Calculations on Pt5ZnAs in P4/mmm with r2SCAN yield a share of sunlight that a flat surface absorbs of 35 %, a plasmonic quality −ε1/ε2 at 633 nm of 0.24, a reflectance at 633 nm of 68 % and a transmittance of daylight through a film 10 nm thick of 13 %.